Computed values

aminated (001) surface of monoclinic HfO₂ with bridging NH₂ and OH densities of 3.8 and 3.8 nm⁻², respectively, reaction Hf(NMe2)4 → HfC8H24N4(H)* (in which the surface's O-H bond parts, with what it took from the surface in brackets; Hf(NMe2)4 = tetrakis(dimethylamido)hafnium), 1.06 nm² supercell | r2SCAN+rVV10 (remark: this method missed its lab check on barriers; crowded by its periodic images; the slab has a lower form) | activation energy from the adsorbed state: 0.28 eV | apparent activation energy relative to the separated reactants: -1.27 eV